DFT results

Task: estimate the MS-PBEl result for a neutral vacancy on the iridium sublattice (V_Ir) in intermetallic IrPt in P4/nmm (simulation box of 32 atoms).
Answer: density of electronic states g(E) within roughly 0.4 eV on either side of the Fermi level 1.064 states/eV per atom

Q: What does r²SCAN give for a (101̄0)-oriented surface of ruthenium aluminum silicide (RuAl₆Si₂) in P6̄2m (t_film = 11.7 Å)?
A: The surface energy per unit area is 0.80 J m-2.

Q: What does TM give for a neutral vacancy on the boron sublattice (V_B) (site 1 of 2) in magnesium scandium cobalt boride (MgScCo₄B₄) in P4/mmm (vs. pure elements, 40 atoms/cell) (remark: doubtful: it includes the strain energy of another functional's geometry)?
A: The defect formation energy is 2.26 eV.

Task: estimate the r²SCAN result for Sn₆Te₃SeS₄ in P1 (remark: doubtful: it includes the strain energy of another functional's geometry).
Answer: energy of mixing ΔE_mix (reference states: Sn₃Te₂S₂ and Sn₃Se₂S₂, both in space group C2/m) 3.645 meV/atom

Q: What does GGA-PBEsol give for a (101)-oriented surface of intermetallic VMn₅Ga₄ in P4/mmm (t_film = 11.1 Å) (remark: doubtful)?
A: The mean nearest-neighbour distance is 2.485 Å, the vertical distance between the film's topmost and bottommost nuclei is 11.43 Å and the min. internuclear distance is 2.336 Å.

Q: What does HSE give for the (10-11) surface of RaAs2O6 in P-31m (13.9 Å film)?
A: The ionization energy is 7.59 eV.

Q: What does GGA-PBEsol give for a (101)-oriented surface of intermetallic HfTi₃Mn₂ in P4/mmm (t_film = 11.4 Å)?
A: The calculated bandgap is 0.00 eV.

Q: What does r2SCAN+D3(BJ)-ATM give for a neutral S-on-Se antisite (next to 1 Pt and 2 Sn) in a sheet of SnPtS2Se2 (36-atom cell) (remark: doubtful)?
A: The ionization energy is 5.82 eV.

Q: What does GGA-PBEsol give for a neutral vacancy on the scandium sublattice (V_Sc) in scandium iridium oxide (Sc₃IrO₆) in R3̄ (simulation box of 40 atoms)?
A: The calculated E_LUMO − E_HOMO is 0.000 eV.

Q: What does HSE give for intermetallic Mg₂NiGa₈ in P4/mmm?
A: The density of electronic states g(E) within roughly 0.4 eV on either side of the Fermi level is 0.305 states/eV per atom.

Task: estimate the r²SCAN result for Co2AgAl in P3m1.
Answer: cell length a 2.711 Å, lattice constant c 8.434 Å, ρ_calc 7.819 g cm⁻³, mean nearest-neighbour distance 2.517 Å and min. internuclear distance 2.416 Å

Task: estimate the GGA-PBEsol result for the (111) surface of Cs2NpBr6 in Fm-3m (19.0 Å film) (remark: doubtful: the run may have ended in a false, metastable or unconverged electronic or spin state).
Answer: ionization energy 4.93 eV